{"compound": "PdV", "space_group": "P4/mmm, No. 123", "method": "DFT-HSE06", "DOS within ~0.2 eV of EF [states/eV per atom]": 0.646, "mean Fermi speed [10⁵ m/s]": 5.341, "GH [GPa]": 100.4, "polycrystalline Young's modulus (Hill) [GPa]": 261.5, "C11 [GPa]": 456.4, "C12 [GPa]": 60.29}